Within DD-PBE0 on HSE06 geometries, O at the C position neighboring H at an interstitial site (O$_{C}$–H$_{i}$) in 4H-SiC (P6$_3$mc, No. 186) (4H polytype, charge 0, spin 1/2, on the quasi-cubic site of C, about C1 symmetry, nucleus: Si with 4 C at 1.86 to 1.89 Å, 2.93 Å from the atom with the most spin) (remark: this charge is never the stable one; the isotropic part lacks core polarization) is found to have a ²⁹Si isotropic hyperfine coupling constant of -20.6 MHz and a b(²⁹Si) (A∥ = a + 2b) of -2.11 MHz.
Within PBE0-D3(BJ), gaseous SnCpMe3 is found to have an electric dipole moment of 1.78 D, a HOMO level of -6.08 eV, a calculated HOMO-LUMO energy gap of 5.66 eV, an E$_{ZPE}$ of 501.2 kJ mol⁻¹, a standard molar entropy at 298 K of 479 J/(mol K) and a calculated harmonic wavenumber of the strongest IR absorption band of 780 cm⁻¹.
Within ωB97X-D3(BJ), gaseous MnBr(CO)2⁻ (quartet, anion of: bromodicarbonylmanganese) (remark: a ground state's spin is unsure) is found to have a Mn–Br interatomic distance of 2.418 Å, a centre-to-ligand Mn–C distance of 1.906 Å, a Br-Mn-C bond angle of 142 deg and a C-Mn-C bond angle of 77 deg.
a reaction intermediate of TiI4 + TiCl4 → TiClI3 + TiCl3I (ligand exchange, gas phase) (singlet, both breaking and forming bonds present) was studied in ωB97X-D3(BJ), where its S − S(separated reactants) at 298 K and 1 bar equals -152.2 J/(mol K) and its Hirshfeld partial charge summed over the first reactant's atoms equals 0.09 e.
CHCHO(ads) on Ru(10$\bar{1}$1) was studied in rev-vdW-DF2, where its nearest surface Ru distance from adsorbate C equals 2.04 Å, its nearest surface Ru distance from adsorbate O equals 2.10 Å, its intramolecular C–H bond length of the adsorbed species equals 1.10 Å, its length of the C–C bond in the adsorbed state equals 1.41 Å and its intramolecular C–O bond length of the adsorbed species equals 1.35 Å.
Within LAK on r2SCAN geometries, an O atom (bonded to 3 Ga at 1.91 to 1.99 Å) in amorphous Ga-Zn-O with Ga:Zn = 5:1 (defect-free, quenched sample 2) (remark: such values missed their lab check; a learned potential made the glass) is found to have a ¹⁷O quadrupolar coupling constant C_Q of 4.75 MHz.
the aqueous cleavage of the As-O bond of As(OH)2-OAs(OH)2 (a cluster model of the native oxide of a III-V compound of As) by H3PO4 (3 further explicit waters, etchant at 1 mol/L, direct path with no adduct) was studied in B3LYP-D4/C-PCM (remark: this method missed its lab check), where its increase in Gibbs energy at 25 °C across the pair of points setting the barrier in ωB97M-V equals 52.0 kJ mol⁻¹.
Within r2SCAN molecular dynamics, one impact of a neutral 5 eV H atom on amorphous SiO2 with 1.4 free OH per nm² (incident along the normal, aimed at a point 0.1 Å from the highest Si atom, on a line that passes 1.28 Å from O at the top and 1.96 Å from H 0.1 Å above the top, slab at 0 K, at the moment of the greatest force on the projectile) (remark: one trajectory, not a mean; a learned potential made the glass) is found to have a force acting on the projectile of 16.8 eV/Å, a projectile–nearest Si distance of 1.13 Å, a depth of the projectile relative to the highest host atom (positive below, negative above) of -0.14 Å and an E$_{kin}$ of the projectile of 0.42 eV.
The reaction Hf(acac)3* + F* + Hacac(g) → Hf(acac)4* + HF(g) at a top Hf atom (originally bonded to already come out onto the surface, 6.3 Å from its site, and has 6 F) on fluorinated monoclinic HfO2(-111), with 18.3 F per nm² (in a rebuilt form of the surface, 1.31 nm² cell) was studied in r2SCAN+rVV10 (remark: not checked against measurements; a state may be metastable; crowded by its periodic images; the surface has many rebuilt forms, and lower ones may exist; the surface is metastable, as it has a lower form), where its ΔE$_{uptake}$ of the ligand equals 0.69 eV.
Within LAK, Al_N in the TiN(001)/m-HfO$_2$(010)/TiN(001) stack with 7.5 excess O per nm² (in the electrode's outer plane at interface 1, at a site bonded to 5 Ti, 9.4×10¹³ per cm²) (remark: one site in one model; the defect moves or rebonds away from this site; includes another atom's leaving its site; includes a wider rearrangement of the stack; not checked against measurements) is found to have a formation energy at the electrode's Fermi level (against fcc Al and N2 molecules) of -1.89 eV.
Cl on O's site in amorphous In-Ga-Zn oxide (In:Ga:Zn = 4:2:3) (at an O site originally bonded to Ga at 1.89 Å, Ga at 1.92 Å, In at 2.29 Å, In at 2.30 Å, Fermi level at the conduction band minimum, against ½Cl2 and ½O2) was studied in DD-PBE0 (remark: a learned potential made the glass; not checked against measurements; one site in one model), where its formation energy of the defect in the +1 charge state equals 2.68 eV.
the sublimation In3(C2H6Sb)3(Me)6(s) → In3(C2H6Sb)3(Me)6(g) (C2H6Sb has SMILES [CH3][Sb-][CH3]) (molecular crystal, space group P21/c, 4 formula units per primitive cell) was studied in rev-vdW-DF2 (remark: this method missed its lab check on differences between like compounds; this functional's sublimation energies depend on the pseudopotentials), where its static sublimation energy without vibrational contributions equals 153.8 kJ mol⁻¹, its enthalpy change on sublimation at 298 K equals 149.7 kJ mol⁻¹, its rigid-molecule static sublimation energy (in-crystal molecular geometry) equals 178.3 kJ mol⁻¹ and its ΔE$_{relax}$ (isolated molecule, crystal geometry → optimized geometry) equals -24.5 kJ mol⁻¹.
Within HSE06-D3//r2SCAN+rVV10, SnCl4 adsorbed on Si(100)-(2×1), with one H on each dimer atom (coverage 0.85 per nm², reacted: split into SnCl3 (on Si) and Cl (on Si), 1 Sn-Cl bond opened) (remark: not checked against measurements; other products may be lower) is found to have a reactive adsorption energy relative to the gas-phase molecule (negative = exothermic) of -1.42 eV.
An O atom (bonded to 2 In and 2 Zn; 2.56 Å from the defect) at interstitial H (charge +1; as a hydroxyl; nearest metals In at 2.6 Å, In at 2.7 Å, In at 2.8 Å, Ga at 2.8 Å and Zn at 2.9 Å) in a-InGaZnO$_4$ obtained at a quenching rate of 270 K ps⁻¹ was studied in HSE06 on r2SCAN geometries (remark: such values missed their lab check; a learned potential made the glass; includes a lasting rearrangement of the glass), where its ¹⁷O quadrupolar coupling constant C_Q equals 3.50 MHz.
One Ne atom in amorphous phase of HfO$_2$ was studied in r2SCAN on r2SCAN+rVV10 geometries (remark: not checked against measurements; a learned potential made the glass; in some cells a structure isn't fully relaxed), where its solution energy E$_{sol}$ at the lowest-energy site (gas-phase reference, negative = bound, median over 5 simulation cells) equals 0.52 eV.
the reaction CHCHCHCCH* → CHCHCHC* + CH* on Si-terminated CoSi2(111) was studied in optB88-vdW//rev-vdW-DF2 (remark: not checked against measurements), where its reaction energy at infinite separation of the adsorbed species equals 1.55 eV.
the gas-phase dissociative electron attachment e⁻ + Si(OEt) → Si⁻ + OEt was studied in CCSD(T)//ωB97X-D3(BJ) (remark: not checked against measurements; a structure keeps a stray imaginary mode), where its thermodynamic threshold (T = 0 K) equals 3.14 eV.
Within r2SCAN on r2SCAN+rVV10 geometries, reacted PCl3 (split into P (on Mo) and 3 × Cl (on Mo)) on clean Mo(110) surface (coverage 0.89 per nm²) (remark: other products may be lower) is found to have a WF after adsorption of 4.65 eV.
Within r2SCAN meta-GGA, an O vacancy near the interface of amorphous ZrO2 on amorphous Al2O3 (2.0 Å into the amorphous Al2O3 from interface 2, at a site bonded to 3 Al + 1 Zr) (remark: one site in one model; shallow levels aren't counted; includes a wider rearrangement of the stack; a lower structure may be missing) is found to have a stable charge state at the VBM of amorphous ZrO$_2$ of 2 e and a q(E$_F$ = E$_{CBM}$), a-ZrO$_2$ of 0.00 e.
Si_Ga at an a-type edge threading dislocation in GaN (P6$_3$mc, No. 186) (Burgers vector 1/3⟨11-20⟩, line along [0001], glide plane (1-100), core structure: 5/7 ring, one defect per 10.4 Å of line) was studied in dielectric-dependent r2SCAN hybrid on r2SCAN geometries (remark: the same calculation in r2SCAN missed its lab check in Si), where its binding energy to the dislocation in charge state +1 (positive = attractive) equals 1.00 eV.
Within LAK, Sn$_3$Pd (Cmce, No. 64) (r2SCAN structure, axes b < c < a) is found to have an average carrier speed at the Fermi level of 7.52 ×10⁵ m/s.
Within DFT-LDA, a parallel WSe$_2$ bilayer whose stacking order changes from AbA BcB to AbA CaC as one layer slides over the other (under a vertical pressure of 0.5 GPa, sites lettered from the bottom, anions in capitals) (remark: the same calculation in r2SCAN+rVV10 missed its lab check) is found to have a shear domain wall width (Frenkel-Kontorova model) of 3.51 nm.
An In atom (neighbours O at 2.06, 2.11, 2.16, 2.25 and 2.32 Å; H at 1.89 Å; nearest metal In at 3.26 Å; 1.89 Å from the defect) at interstitial H (charge -1; as H on metal; nearest metals In at 1.9 Å, In at 2.0 Å, Ga at 3.0 Å, In at 3.1 Å and In at 3.4 Å) in amorphous In-Ga-O with In:Ga = 3:1 was studied in LAK ΔSCF on r2SCAN geometries (remark: not checked against measurements; a learned potential made the glass; usually not the lowest form at this charge; includes a lasting rearrangement of the glass; without the cell's charged background, about 0.2 eV higher per unit of positive charge), where its In 3d core-level binding energy shift relative to the In average in the defect-free film equals -0.54 eV.
the dissociation of adsorbed CH$_3$C into adsorbed CH$_2$C and H on Pt(111) was studied in harmonic transition-state theory on r2SCAN+rVV10//rev-vdW-DF2 (remark: the same calculation in rev-vdW-DF2 missed its lab check on barriers), where its 200 °C forward rate constant, log10(k/s⁻¹) equals 3.2, its 300 °C forward rate constant, log10(k/s⁻¹) equals 4.9, its 400 °C forward rate constant, log10(k/s⁻¹) equals 6.1 and its lg(k$_{rev}$/s⁻¹) at 300 °C, site-normalised, unit coverages equals 5.7.
Within PBEsol (partly with r2SCAN force constants) + T-matrix and Boltzmann transport, an Al substitutional (Al$_{Ge}$) in diamond-cubic Ge (Fd$\bar{3}$m, No. 227) (charge -1, no free-carrier scattering) (remark: the same calculation in r2SCAN missed its lab check on dopants that give free carriers; the host's gap nearly or wholly closes in this functional) is found to have a lattice thermal conductivity (LTC) with 1 × 10^17 defects/cm^3 at room temperature of 49.9 W/(m·K), a κ$_L$ at room temperature with 1 × 10¹⁸ defects/cm³ of 49.8 W/(m·K), a phononic thermal conductivity at room temperature with 1 × 10¹⁹ defects per cubic centimetre of 48.9 W/(m·K), a κ$_L$ at room temperature with 1 × 10²⁰ defects/cm³ of 42.4 W/(m·K) and a lattice part of the thermal conductivity at room temperature with 1 × 10²¹ defects per cm³ of 24.7 W/(m·K).
Within r2SCAN + T-matrix and Boltzmann transport, Ta at the Si position (Ta$_{Si}$) in beta-Si$_3$N$_4$ (charge +1, no free-carrier scattering, averaged over directions) (remark: this method missed its lab check on dopants that give free carriers; the defect's scattering is probably a little low; rough, as it's largely extrapolated to long waves; this method makes the pure crystal's conductivity far too high) is found to have a lattice part of the thermal conductivity at room temperature with 1 × 10²¹ defects per cm³ of 17.8 W/(m·K).
the gas-phase reaction SnH3(NMe2) → SnH2(NMe2) + H was studied in ωB97M(2)//PBE0-D3(BJ), where its BDE at 298 K equals 299.8 kJ mol⁻¹.
Within DFT (PBEsol), platinum atoms randomly occupying nickel lattice sites in NiSi (Pnma, No. 62) (3.1 per 100 lattice sites, or 6% of the Ni sites) is found to have a smallest nearest-neighbour separation between platinum atoms of 2.76 Å, a minimum interatomic distance r$_{min}$ for Pt-Ni pairs of 2.64 Å, a minimum interatomic distance r$_{min}$ for Pt-Si pairs of 2.34 Å, a smallest nearest-neighbour separation between nickel atoms of 2.60 Å, a minimum interatomic distance r$_{min}$ for Ni-Si pairs of 2.21 Å and a smallest nearest-neighbour separation between silicon atoms of 2.56 Å.
The initial uptake of tricarbonyl(1,3-cyclohexadiene)ruthenium after the inhibitor butanal (100 Pa; a layer with a one-molecule gap in each cell wherever it stays) on bare Ru(0001) versus amorphous SiO2 with 4.1 OH per nm² (precursor at 10 Pa) was studied in transition-state theory on r2SCAN+rVV10 (no better than guessing on published processes) (remark: this method missed its lab check on sticking probabilities; first steps on ideal surfaces, not a film's selectivity; one patch of a glass that a learned potential made; the limits are for a further step that takes 1 s or no time; the slab has a lower form; this approach missed its lab check on selectivity; uptake on Ru(0001) may be too high; uptake on SiO2 may be too low), where its lower limit of log10 r$_{uptake}$(Ru(0001)) − log10 r$_{uptake}$(SiO$_2$) at 150 °C equals 0.7, its lower limit of log10 r$_{uptake}$(Ru(0001)) − log10 r$_{uptake}$(SiO$_2$) at 250 °C equals 0.1, its lower limit of log10 r$_{uptake}$(Ru(0001)) − log10 r$_{uptake}$(SiO$_2$) at 350 °C equals -0.3, its upper limit of the common logarithm of the uptake rate on Ru(0001) divided by that on SiO$_2$, 150 °C equals 8.5, its upper limit of the common logarithm of the uptake rate on Ru(0001) divided by that on SiO$_2$, 250 °C equals 8.8 and its upper limit of the common logarithm of the uptake rate on Ru(0001) divided by that on SiO$_2$, 350 °C equals 6.8.
Within ωB97M-V//ωB97X-D3(BJ), the gas-phase protolysis Ir(CH2CHCH2)(CO)3 + HCl → IrCl(CO)3 + CH3CHCH2 is found to have a quantum tunnelling correction factor at 100 °C from the Eckart model for the highest transition state of 1.9, a quantum tunnelling correction factor at 200 °C from the Eckart model for the highest transition state of 1.5, a quantum tunnelling correction factor at 300 °C from the Eckart model for the highest transition state of 1.3 and a quantum tunnelling correction factor at 400 °C from the Eckart model for the highest transition state of 1.2.
Within ωB97X-D3(BJ), the protolytic elimination of H$_2$ from SiH$_2$I$_2$ + N$_2$H$_4$ to form SiHI$_2$NHNH$_2$ in the gas phase is found to have a r(Si–H) of the reacting bond in the first reactant of 1.48 Å, a Mayer bond order in reactant 1 of the Si–H bond involved in the reaction of 0.94, an atomic charge of Si in the first reactant from Hirshfeld population analysis of 0.24 e, a d(H–N) of the reacting bond in the second reactant of 1.02 Å and a MBO(H–N) for the reacting bond in the second reactant of 0.99.
The reaction Ru(tmm)(CO)3 → Ru(tmm)(CO)2* + CO (Ru(tmm)(CO)3 = tricarbonyl(trimethylenemethane)ruthenium) at a full inhibitor layer of (dimethylamino)trimethylsilane (bound by SiMe3(NMe2) + H* → SiC3H9* + C2H7N; 2.8 per nm²), less one molecule per cell, on Cu$_2$O(100) slab with 5.6 bridge-bonded OH per nm² (native Cu oxide model) (1.43 nm² cell) was studied in r2SCAN+rVV10, where its net Bader charge of the reacting O atom at the TS equals -1.19 e, its net Bader charge of the reacting Ru atom at the TS equals 0.83 e and its net Bader charge of the reacting C atom at the TS equals 0.97 e.